{"compound": "alpha-quartz SiO2", "space_group": "P3221", "system": "interstitial O, charge 0, C1 symmetry, atom: the defect's O, with 1 O and 1 Si as neighbours", "method": "r²SCAN", "bond angle O-O-Si [degrees]": 97}